First-principles data

- Si7C (Pm), on the lattice of Ge7C: HSE12s (remark: doubtful) calculated E_gap 0.2 eV
- orthorhombic B₃NP₂ (Imm2), +1.2% uniaxial strain along [001]: PET-OMAD-S (machine-learned potential) total energy per atom referenced to zero strain 1.438 meV atom⁻¹, axial stress under uniaxial loading (tensile positive) 4.200 GPa
- hexagonal ordered Mg₀.₅Cd₀.₅S₀.₅Se₀.₅ (P6₃mc): PET-OMat-S (machine-learned potential) C44 14.75 GPa, Poisson's ratio ν_H in the Hill approximation 0.344, longitudinal wave velocity of the polycrystalline aggregate 4.253 km s⁻¹, speed of sound (shear waves, polycrystal) 2.072 km s⁻¹, Debye temperature Θ_D from the average sound velocity 232.7 K
- monoclinic ordered Zr₀.₇₅Ti₀.₂₅Si (Cm): PET-MAD-S 1.6 (machine-learned potential) bulk modulus B_0 133 GPa
- triclinic Ag₄C₂S₅O (P1): PBEsol effective mass of electrons 0.63 m_e
- RbHgAlF6 (P312): HSE06 (remark: doubtful: it includes the strain energy of another functional's geometry) E_f -2.8 eV per atom
- HfPd2Si (P63/mmc): r2SCAN intrinsic resistivity at 300 K 39 μΩ cm
- Li2BeS2 (Ibam): r2SCAN E_f -1.3 eV per atom
- wolframite-type ScTaO₄, +1.5% biaxial strain in the (010) plane: HSE06 lattice constant a 4.873 angstrom, unit-cell edge length b 5.607 angstrom, lattice constant c 5.185 angstrom, density ρ 6.798 g/cm3, avg. NN distance r_NN 1.961 angstrom, minimum distance from Sc to its nearest neighbors 2.099 angstrom
- orthorhombic CaYC₄ (Cmmm), +2% uniaxial strain along [001]: LDA D(E) averaged from about 0.2 eV below to about 0.2 eV above E_F 0.161 states/eV per atom
- chalcopyrite ZnSiN₂: PBEsol bulk modulus B_0 211 GPa
- tetragonal ordered In₀.₂Al₀.₈P (I4̄): r2SCAN lattice constant a 8.783 angstrom, lattice constant c 5.562 angstrom, density ρ 2.923 g/cm3, avg. NN distance r_NN 2.388 angstrom